Calculated properties

Task: estimate the r2SCAN result for monoclinic Ga4Zn2Se5S3 (Cm).
Answer: hydrogenic donor binding energy 30.0 meV, donor Bohr radius 25.2 Å and static relative permittivity εr screening a point charge 9.5

Q: What does r2SCAN give for CdGeO3 perovskite (Pnma)?
A: The hydrogenic donor binding energy is 9.83 meV, the donor Bohr radius is 38.1 Å and the static relative permittivity εr screening a point charge is 19.3.

Task: estimate the r2SCAN result for tetragonal Zn2CdGeAs2S2 (I-4m2).
Answer: hydrogenic donor binding energy 11.4 meV, donor Bohr radius 53.8 Å and static relative permittivity εr screening a point charge 11.7

Task: estimate the r2SCAN result for ZnInGeN3 (P21).
Answer: hydrogenic donor binding energy 15.7 meV, donor Bohr radius 40.4 Å and static relative permittivity εr screening a point charge 11.3

Task: estimate the r²SCAN+rVV10 result for SrMgTe2 (R-3m).
Answer: hydrogenic donor binding energy 36.0 meV, donor Bohr radius 13.6 Å and static relative permittivity εr screening a point charge 14.5

Q: What does r2SCAN give for tetragonal Mg4CaSe5 (I4/m)?
A: The hydrogenic donor binding energy is 17.7 meV, the donor Bohr radius is 21.3 Å and the static relative permittivity εr screening a point charge is 18.8.

Task: estimate the r2SCAN result for tetragonal Zn2CdHg5S8 (P-42m).
Answer: hydrogenic donor binding energy 3.6 meV, donor Bohr radius 116.7 Å and static relative permittivity εr screening a point charge 17.2

Task: estimate the r2SCAN result for trigonal Ga3Sr3Ge2SbO14 (P321).
Answer: hydrogenic donor binding energy 57.2 meV, donor Bohr radius 10.8 Å and static relative permittivity εr screening a point charge 12.0

Q: What does r²SCAN+rVV10 give for HgZnGa3As3Se2 (Pmn21)?
A: The hydrogenic donor binding energy is 3.8 meV, the donor Bohr radius is 135.4 Å and the static relative permittivity εr screening a point charge is 14.1.

Task: estimate the r2SCAN result for MgSe (Cmmm).
Answer: hydrogenic donor binding energy 24.6 meV, donor Bohr radius 19.4 Å and static relative permittivity εr screening a point charge 14.9

Q: What does r2SCAN give for orthorhombic Ag3SbS3 (P2_12_12_1)?
A: The hydrogenic donor binding energy is 76.7 meV, the donor Bohr radius is 8.7 Å and the static relative permittivity εr screening a point charge is 11.0.

Q: What does r²SCAN+rVV10 give for HgZn2GaAsSe3 (Pmm2)?
A: The hydrogenic donor binding energy is 5.3 meV, the donor Bohr radius is 100.8 Å and the static relative permittivity εr screening a point charge is 13.6.

Task: estimate the r2SCAN result for monoclinic Mg2LaCa4LiS8 (C2/m).
Answer: hydrogenic donor binding energy 41.2 meV, donor Bohr radius 11.5 Å and static relative permittivity εr screening a point charge 15.1

Q: What does r²SCAN+rVV10 give for orthorhombic Ca3GeSe2S2 (Cmc2_1)?
A: The hydrogenic donor binding energy is 24.3 meV, the donor Bohr radius is 19.6 Å and the static relative permittivity εr screening a point charge is 14.7.

Q: What does r2SCAN give for tetragonal Al2GaCuAs2S2 (P-4m2)?
A: The hydrogenic donor binding energy is 29.8 meV, the donor Bohr radius is 24.2 Å and the static relative permittivity εr screening a point charge is 10.0.

Task: estimate the r2SCAN result for orthorhombic In2Zn8O11 (Immm).
Answer: hydrogenic donor binding energy 11.2 meV, donor Bohr radius 37.2 Å and static relative permittivity εr screening a point charge 17.7

Q: What does r²SCAN+rVV10 give for trigonal CdSrLi2As2 (P3m1)?
A: The hydrogenic donor binding energy is 3.7 meV, the donor Bohr radius is 102.1 Å and the static relative permittivity εr screening a point charge is 19.0.

Task: estimate the r2SCAN result for RbSr2IO6 (R-3).
Answer: hydrogenic donor binding energy 158.92 meV, donor Bohr radius 5.6 Å and static relative permittivity εr screening a point charge 8.8

Q: What does r2SCAN give for Zn4InAlAs2Se4 (C2)?
A: The hydrogenic donor binding energy is 13.8 meV, the donor Bohr radius is 48.5 Å and the static relative permittivity εr screening a point charge is 10.7.

Q: What does r²SCAN+rVV10 give for normal spinel In2MgS4?
A: The hydrogenic donor binding energy is 50.9 meV, the donor Bohr radius is 12.6 Å and the static relative permittivity εr screening a point charge is 11.2.

Q: What does r²SCAN+rVV10 give for tetragonal BeCdTe2 (I-42d)?
A: The hydrogenic donor binding energy is 56.6 meV, the donor Bohr radius is 12.7 Å and the static relative permittivity εr screening a point charge is 9.9.

Task: estimate the r2SCAN result for orthorhombic Ga3BeLiAs4 (I222).
Answer: hydrogenic donor binding energy 14.8 meV, donor Bohr radius 35.6 Å and static relative permittivity εr screening a point charge 13.5

Task: estimate the r2SCAN result for AgIn5S8 (F-43m).
Answer: hydrogenic donor binding energy 10.36 meV, donor Bohr radius 52.8 Å and static relative permittivity εr screening a point charge 13.2

Q: What does r²SCAN+rVV10 give for orthorhombic Hf2ScCd2NaS8 (P222_1)?
A: The hydrogenic donor binding energy is 22.2 meV, the donor Bohr radius is 20.4 Å and the static relative permittivity εr screening a point charge is 15.9.

Q: What does r2SCAN give for tetragonal GaIn3S6 (I4_1/amd)?
A: The hydrogenic donor binding energy is 16.93 meV, the donor Bohr radius is 31.2 Å and the static relative permittivity εr screening a point charge is 13.6.

Q: What does r²SCAN+rVV10 give for orthorhombic SnS (Pca2_1)?
A: The hydrogenic donor binding energy is 14.4 meV, the donor Bohr radius is 23.2 Å and the static relative permittivity εr screening a point charge is 20.7.

Task: estimate the r²SCAN+rVV10 result for monoclinic ZrMg3Ca6Li2S12 (C2).
Answer: hydrogenic donor binding energy 135.3 meV, donor Bohr radius 4.3 Å and static relative permittivity εr screening a point charge 13.1

Task: estimate the r²SCAN+rVV10 result for tetragonal MgCa3TeSe3 (P4/mmm).
Answer: hydrogenic donor binding energy 36.3 meV, donor Bohr radius 12.0 Å and static relative permittivity εr screening a point charge 17.0

Q: What does r²SCAN+rVV10 give for Cd3TeSe2 (Fdd2)?
A: The hydrogenic donor binding energy is 12.3 meV, the donor Bohr radius is 57.3 Å and the static relative permittivity εr screening a point charge is 10.2.

Task: estimate the r2SCAN result for SrCuScS3 (Cmcm).
Answer: hydrogenic donor binding energy 49.8 meV, donor Bohr radius 8.4 Å and static relative permittivity εr screening a point charge 17.3

Task: estimate the r2SCAN result for pyrite-type GeN2 (Pa-3).
Answer: hydrogenic donor binding energy 38.2 meV, donor Bohr radius 12.7 Å and static relative permittivity εr screening a point charge 14.8

Q: What does r2SCAN give for orthorhombic AlZn2AsSe2 (Imm2)?
A: The hydrogenic donor binding energy is 19.0 meV, the donor Bohr radius is 38.0 Å and the static relative permittivity εr screening a point charge is 10.0.